- La3Co4Al2 (C2/m): r2SCAN electrons per atom (filled shells, La 5d) 2.3, band centre from the Fermi level (filled shells, La 5d) -1.98 eV, electrons per atom (filled shells, La 4f) 0.2, band centre from the Fermi level (filled shells, La 4f) -1.43 eV, electrons per atom (filled shells, Co 3d) 7.8, band centre from the Fermi level (filled shells, Co 3d) -2.21 eV